First-principles data

zirconium nitride (Fm-3m), [110] tensile deformation with full transverse and shear relaxation by r2SCAN -> Zr-N bond length (most elongated bond of this type) under a tensile strain of 12.5% 2.402 Å, Zr-N bond length (most elongated bond of this type) under a tensile strain of 15% 2.429 Å, Zr-N bond length (most elongated bond of this type) under a tensile strain of 17.5% 2.456 Å, Zr-N bond length (most elongated bond of this type) under a tensile strain of 20% 2.484 Å